Y3Pt2AuIn3 [P-62m] was studied in HSEsol, where its volume equals 21.3 Å³ per atom.